Calculated properties

Calculations on the Ag_Zn–Si_Zn center in ZnO (charge +1, atom: Ag with 4 O at 2.21 to 2.44 Å, part of the defect) with r2SCAN yield a ground-state partial charge on silver from Bader analysis of 0.56 e. With LC-ωPBE-D3(BJ)/SMD//B3LYP-D4, we obtain for aqueous Hf-O scission with H2PO4⁻ as the etching species (Hf(OH)3-OHf(OH)3 cluster for HfO2) (3 further explicit waters, etchant at 1 mol/L, a path on which the metal first binds the new group) (remark: this method missed its lab check; includes the metal's uptake of water; the metal may hold too few waters; forms with a further bridge, which can be much lower, were left out) a G(reactant complex) − G(separated reactants) at 25 °C of -97.1 kJ mol⁻¹, a relative Gibbs energy of TS1 (Hf-O formation, 25 °C, separated reactants taken as zero) of -89.9 kJ mol⁻¹, a ΔG(INT) relative to isolated reactants (bond unbroken, new metal-bound group other than H₂O, T = 25 °C) of -146.7 kJ mol⁻¹, a free-energy change from the separated reactants to the second transition state (Hf–O bond scission accompanied by hydrogen transfer) at 25 °C of -103.6 kJ mol⁻¹ and a relative Gibbs energy of the post-reaction complex (25 °C, separated reactants as zero) of -115.8 kJ mol⁻¹. With r²SCAN+rVV10, we obtain for a free-standing HfO2 slab (parent phase: tetragonal P42/nmc, orientation: (112), cation layers: 8) (indexed on a 3.6 × 3.6 × 5.2 Å cell, with 1 NH3 taken up on each face per 36 Å² cell) (remark: not checked against measurements; the bare film is only metastable; it may have no barrier to the lower form; only metastable) a mean NH3 uptake energy per molecule, relative to the adsorbate-free film (negative if downhill) of -1.975 eV. Calculations on the reactant complex of the gas-phase protolysis Pt(CH3)2(cod) + H2O2 → Pt(CH3)(OOH)(cod) + CH4 (singlet; cod: 1,5-cyclooctadiene) with ωB97X-D3(BJ) yield a d(H–C) for the bond formed by the reaction of 2.73 angstrom and a Mayer bond index of the H-C bond that the reaction creates of 0.00. With r2SCAN, we obtain for a vacancy of O in theta-Al2O3 (space group C2/m) (on the O site with 3 Al neighbours at a mean 1.79 Å, net spin 1 μB at charge +1 and 0 μB at charge 0, in a metastable form at charge +1) (remark: one charge is never the lowest (negative U); such energies were too low in their lab check) a classical (Franck-Condon) emission energy for radiative electron capture at charge +1 of 2.09 eV, a vertical defect-to-conduction-band transition energy, initial charge 0 of 5.09 eV, a vertical PL energy, valence band hole captured by the defect at q = 0 of 0.48 eV and a vertical valence-band-to-defect transition energy, initial charge +1 of 3.48 eV. Calculations on the band of the O-H stretch of hydrogen-bonded OH bonded to Si (one mode per cell) at the reacting site after the step In-O-H* + HfCl4 → In-O-HfCl3* + HCl (earlier: InMe3 binds at O-H and loses Me as CH4, then H2O replaces the grafted group's Me with OH, releasing CH4 (twice)) on α-cristobalite SiO2(101) with 4.9 single silanols per nm² (1.6 nm² cell) with r²SCAN+rVV10 (remark: not checked against measurements; the product may have lower forms) yield an IR band intensity per simulation cell (electric field along the surface normal) of 400 km/mol. Calculations on a near-interface C_Si defect in SiO2/4H-SiC(11-20) (2.0 Å into the amorphous SiO2 from interface 2, at a site bonded to 1 C + 3 O, Fermi level at the VBM of 4H-SiC, against graphite and Si) with r2SCAN (remark: one site in one model; not converged with the cell's size; not checked against measurements) yield a formation energy (q = -2) of 12.00 eV. With r2SCAN, we obtain for the In_Zn–v_Zn center in ZnSe (charge -1, atom: Se with 3 Zn at 2.38 to 2.39 Å, 2.3 Å from the defect) a ground-state partial charge on selenium from Bader analysis of -0.74 e and a change in Se Bader charge relative to the perfect crystal of 0.06 e. With HSE06 ΔSCF on r²SCAN geometries, we obtain for the B_Si–C_N center in sinoite (Si2N2O) (charge 0, atom: Si with 1 O at 1.62 Å, 2 N at 1.71 to 1.72 Å and 1 C at 1.87 Å, 1.9 Å from the defect) (remark: such values missed their lab check; the frozen core may make Si's shifts 10 to 20% too large) a Si 2p core-level shift relative to the perfect crystal of -0.11 eV. Calculations on vacancy-assisted vanadium migration in MoN (space group Pnma, #62) (on Mo's site, paired with a vacancy of Mo, axes b < c < a) with optB86b-vdW on r²SCAN geometries yield a magnetic moment of V in the lowest-energy state of 0.09 μ_B. With r2SCAN, we obtain for the N_O–Zn_Ga center in InGaZnO4 (space group P2/m, #10) (with its cations ordered, on the O site with 1 Ga + 3 In neighbours at a mean 2.15 Å, net spin 1 μB at charge +3 and 2 μB at charge +2, in a metastable form at charge +2) (remark: it has rearranged away from the named sites; an unsure charge correction; such values missed their lab check) an E_rel (q = +3, from the q = +2 geometry) of 0.90 eV, a HR factor, q = +3, starting at the q = +2 geometry of 36, an energy of the effective phonon mode at charge +3, 1D configuration coordinate for the +3/+2 transition of 19 meV, an energy of the effective phonon mode at charge +2, 1D configuration coordinate for the +3/+2 transition of 16 meV and a 0 K emission peak width (FWHM) for capture of a VBM hole by the +2 charge state of 0.43 eV. Calculations on Au_Si in zinc-blende SiGe (an ordered alloy, charge +1, spin 1, about C1 symmetry, nucleus: Au with 4 Ge at 2.49 to 2.53 Å, part of the defect and with the most spin) with HSE06 (remark: transition-metal guests' couplings missed their lab check; the ground state is unsure; the orbital term is left out, and may be large) yield an A_iso(¹⁹⁷Au) of -37.7 MHz and a dipolar part T of the ¹⁹⁷Au hyperfine coupling (A∥ = a_iso + 2T) of -7.60 MHz. Calculations on the Ru_Ni–O_Ni pair (with O off-center) in NiAl (space group Pm-3m, #221) (CsCl type structure, 108-site supercell, 4.34 Å apart, on lattice sites 4.96 Å apart, sharing 1 host neighbour, O beside 4 Al and 1 Ni) with r2SCAN yield a d_min(O-Al) of 1.94 angstrom and a displacement of O from the ideal lattice site of 1.19 angstrom. With HSE06 on r²SCAN+rVV10 geometries, we obtain for polar orthorhombic (Pca21) HfO2 with La on 6.25% of the cation sites and compensating vacancies on 1.56% of the O sites (clamped to the polar phase's (111) plane at +3% biaxial strain, in its own lowest orientation, one quasi-random Hf30La2O63 cell) (remark: not checked against measurements) a ΔE_HOMO relative to the polar Pca2_1 film, aligned at the anions of 0.00 eV and a ΔEC relative to the polar Pca21 film (aligned at the anions) of -0.01 eV. With DD-RSH-CAM, we obtain for P_Zn in MgZn7Se8 (space group F-43m, #216) (an ordered alloy, on the 24g site with 4 Se neighbours at a mean 2.46 Å) a highest thermodynamically stable charge state of 3 e and a lowest stable charge state q of -1 e. Calculations on the Zn_Ga–Zn_Ga center in beta-Ga2O3 (charge -1, spin 1/2, on the Ga site with 4 O at a mean 1.84 Å and the Ga site with 4 O at a mean 1.84 Å, about Cs symmetry, nucleus: Ga with 6 O at 1.89 to 2.11 Å, 3.54 Å from the atom with the most spin) with DD-PBE0 on HSE06 geometries (remark: the isotropic part lacks core polarization) yield an A_iso(⁶⁹Ga) of -3.81 MHz and a b(⁶⁹Ga) (axial hf term, A∥ = a + 2b) of 0.42 MHz. With DD-PBE0 on HSE06 geometries, we obtain for the Sc_Al–Zr_Al center in AlN (charge 0, spin 1/2, about C1 symmetry, nucleus: Zr with 4 N at 2.04 to 2.12 Å, part of the defect and with the most spin) (remark: hardly checked against measurements for such a metal; much of the isotropic part may be the PAW potential's error; the isotropic part is numerically unsure by about 3 MHz; the orbital term is left out, and may be large; the isotropic part lacks core polarization) an isotropic component of the ⁹¹Zr hyperfine tensor of -33.8 MHz. With r2SCAN, we obtain for the N_O–v_Sc center in cubic Sc2O3 (charge +4, C1 symmetry, local vibrational mode: the 5th highest of 5 found about its light atoms) (remark: its lab check passed, but had no case like this) an isotopic shift in harmonic frequency on replacing the defect's ¹⁴N with ¹⁵N of -6.5 cm⁻¹. Calculations on O vacancy with 2 added H atoms near the amorphous HfO2/amorphous InGa3Zn2O8 interface (1.4 Å into the amorphous InGa3Zn2O8 from interface 1) with r2SCAN (remark: one site in one model; the passivant doesn't stay bonded at the defect; this method missed its lab check) yield a harmonic O-H bond-stretching frequency, q = +4 of 3162 cm⁻¹, an anharmonic O-H stretch LVM frequency, charge state +4 of 2788 cm⁻¹, an O-D stretch frequency in the harmonic approximation, charge state +4 of 2302 cm⁻¹ and an O-D local vibrational mode (LVM) frequency with anharmonic correction, charge state +4 of 2108 cm⁻¹. With r²SCAN on r²SCAN+rVV10 geometries, we obtain for a surface Co atom (bonded to 2 H and 9 Co; 0.1 Å above the adsorbate-free surface's top heavy atom) beside reacted H2Se (split into Se (on Co) and 2 × H (on Co)) on pristine cobalt (0001) substrate (coverage 1.19 per nm²) (remark: other products may be lower) an initial-state Bader charge of Co (no core hole) of 0.17 e, a Co Bader charge (core-hole state, incl. hole charge) of 0.02 e, a site-resolved Co spin moment in the electronic ground state of 1.81 μ_B and a local spin moment ms(Co) with the core hole present of 0.39 μ_B. Calculations on an O atom (neighbours Zn at 1.94 Å (which has 5 O), Zn at 2.01 Å (4 O), In at 2.21 Å (6 O), In at 2.21 Å (5 O); 3.73 Å from the defect) at an O vacancy (charge 0; the missing O was bonded to 1 Ga and 3 Zn; nearest metals Ga at 1.6 Å, Zn at 1.7 Å, Zn at 1.9 Å, Zn at 2.4 Å and Zn at 3.4 Å) in amorphous In-Ga-Zn-O (In:Ga:Zn = 2:1:3) with r2SCAN (remark: such values missed their lab check; a learned potential made the glass; the sign means little, as η is near 1) yield an oxygen-17 quadrupolar coupling C_Q of 2.08 MHz and an asymmetry parameter of the nuclear quadrupole interaction of 0.85. With r²SCAN+rVV10, we obtain for the ligand transfer F* + AlCl3 → Cl* + AlFCl2, which hands Cl to a top Mg atom (originally bonded to 5 F) on MgF2(110) slab (1.58 nm² cell) (remark: the ligand ends on another atom) a Cl-Mg distance after reaction between the atoms meant to be bonded of 3.78 angstrom. Calculations on the etch step CH2F2(g) → CH2F (on 1 As) + F (on 1 Ga) (CH2F2 breaking its C-F bond) on clean (110) facet of GaAs (1.35 nm² cell) with r²SCAN+rVV10 (remark: charges from the smooth valence density) yield a net charge of the gas-derived atoms at the transition state from Bader analysis of -0.23 e and a total Bader charge Q of the gas-derived atoms in the adsorbed-product structure of -0.91 e. Calculations on interstitially incorporated Mg in amorphous Si4O5N2 (charge +1, Fermi level at mid-gap, mean over cells' lowest sites) with r²SCAN+rVV10 on r²SCAN geometries (remark: not checked against measurements; a learned potential made the glass) yield a solution energy with bulk magnesium as the reference state of -0.03 eV and a solution energy (atomic Mg reference) of -1.84 eV. With HSE06 (relaxed in HSE06), we obtain for H interstitial in amorphous In-Si-O (In:Si = 14:1) (152-atom sample no. 3) (remark: a learned potential made the glass; not checked against measurements; the RPA puts such levels lower in energy) a (+1/-1) transition level below the conduction band minimum (most stable site for each charge state, hydride only for charge -1) of -1.06 eV. With transition-state theory on PBEsol with r²SCAN+rVV10's prefactor, we obtain for a single Pd adatom on the Os(0001) surface (remark: the same calculation in r2SCAN+rVV10 missed its lab check on barriers) a per-path rate constant for hopping in the lowest-barrier direction at 25 °C of 5.8e+08 s⁻¹, a per-path rate constant for hopping in the lowest-barrier direction at 100 °C of 3e+09 s⁻¹, a per-path rate constant for hopping in the lowest-barrier direction at 250 °C of 2e+10 s⁻¹ and a per-path rate constant for hopping in the lowest-barrier direction at 400 °C of 5.6e+10 s⁻¹. Calculations on the band of the scissor of NH2 bonded to two Ru (one mode per cell) at the reacting site before the step NH2* → NH* + H* (earlier: NH2 is adsorbed alone) on bare Ru(0001) (1.0 nm² cell) with r²SCAN+rVV10 (remark: such values missed their lab check in r2SCAN+rVV10) yield a harmonic vibrational frequency of 1548 cm⁻¹ and a vibrational wavenumber in the harmonic approximation with hydrogen exchanged for deuterium of 1139 cm⁻¹. With HISS, we obtain for F_i near the a-Al2O3/a-InGaZn4O7 interface (7.0 Å into the amorphous InGaZn4O7 from interface 1, bonded to 1 In + 1 Zn at charge +1, bonded to 1 In + 1 Zn at charge -1, Fermi level at the VBM of amorphous InGaZn4O7, against F2 molecules) (remark: one site in one model; not checked against measurements) a formation energy (q = +1) of -4.22 eV, a formation energy (q = 0) of -1.99 eV and a formation energy (q = -1) of -0.69 eV. Calculations on an O atom (bonded to 3 In and 1 Ga at 1.86 to 2.39 Å) in amorphous InGaO_x (In/Ga = 2/1) (defect-free, quenched sample 8) with r²SCAN with semicore states (remark: such values missed their lab check; a learned potential made the glass) yield an oxygen-17 quadrupolar coupling C_Q of 3.71 MHz. With harmonic transition-state theory on RPBE//rev-vdW-DF2, we obtain for the reaction Ru(chd)(CO)2* → Ru(chd)(CO)* + CO* on Al/Ru-terminated RuAl(110) (chd: 1,3-cyclohexadiene) (remark: no saddle was found on the path) a log10 of the forward rate constant in s⁻¹ at 200 °C of 11.6, a log10 of the forward rate constant in s⁻¹ at 300 °C of 12.0, a log10 of the forward rate constant in s⁻¹ at 400 °C of 12.3 and a common logarithm of the rate constant of the back reaction in s⁻¹ per site, at 300 °C and unit coverages of 7.9. With TASK, we obtain for a Si vacancy near the interface of a ZrO2/SiO2 stack on Si(001) (7.2 Å into the Si from interface 1, the upper (001) face of Si against SiO2, at a site bonded to 4 Si) (remark: one site in one model; a nearby site is lower; a lower state of another sort isn't counted; the same calculation in HSE06 missed its lab check) an energy of the +1/0 charge transition level above the valence-band maximum of silicon of 0.02 eV. With r2SCAN, we obtain for an O atom (bonded to 1 In and 3 Zn; 2.78 Å from the defect) at an O vacancy with one H 2.0 Å away (charge -1; as H on metal; the missing O was bonded to 1 In, 1 Ga and 1 Zn; the metals nearest to the vacant site are Zn at 1.6 Å, Ga at 1.7 Å, In at 2.3 Å, Zn at 3.4 Å and In at 3.4 Å) in amorphous In-Ga-Zn-O (In:Ga:Zn = 5:1:6) (remark: such values missed their lab check; a learned potential made the glass; it may ionize in a larger cell; metals trap two of the electrons, and in HSE06 such forms are almost never as stable as charge +1) an oxygen-17 quadrupolar coupling C_Q of 1.98 MHz and an asymmetry parameter of the nuclear quadrupole interaction of 0.42.